Calculated properties

[r2SCAN+rVV10] tetragonal P4mm PbTiO3(001) slab between two Rh-terminated RhAl(001) contacts held at the same potential, 16 cation planes thick, ending in TiO2 below and PbO above, CsCl-type RhAl strained to fit the film, abrupt single-domain model, polarized away from the top interface, planes counted from the interface that the polarization points away from (remark: not checked against measurements; the electrode is strained by up to 7.8%): mean net Bader charge on the cations of cation layer 13 = 1.43 e, mean net Bader charge on the cations of cation layer 14 = 2.29 e, mean net Bader charge on the cations of cation layer 15 = 1.43 e, mean net Bader charge on the cations of cation layer 16 = 2.04 e
[r2SCAN+rVV10] T-phase (P4mm) BaTiO3 (001) layer between two grounded Pt (001) contacts, 16 cation planes thick, ending in TiO2 below and BaO above, fcc Pt strained to fit the film, abrupt single-domain model, polarized toward the top interface, reached by spontaneous reversal from the opposite polarity, planes counted from the interface that the polarization points away from (remark: not checked against measurements): mean net Bader charge on the cations of cation layer 13 = 2.28 e, mean net Bader charge on the cations of cation layer 14 = 1.57 e, mean net Bader charge on the cations of cation layer 15 = 2.27 e, mean net Bader charge on the cations of cation layer 16 = 1.54 e